First-principles data

LAK on r²SCAN geometries predicts that a Ga atom (bonded to 4 O; 3.24 Å from the defect) at interstitial H (charge -1; as a hydroxyl; nearest metals In at 2.7 Å, In at 2.8 Å, Ga at 3.2 Å, In at 3.5 Å and Zn at 3.5 Å) in a-InGaZnO₄ obtained at a quenching rate of 270 K ps⁻¹ (remark: such values missed their lab check; a learned potential made the glass; it may ionize in a larger cell; metals trap two of the electrons, and in HSE06 such forms are almost never as stable as charge +1) has a ⁷¹Ga QCC (C_Q) of 7.9 MHz.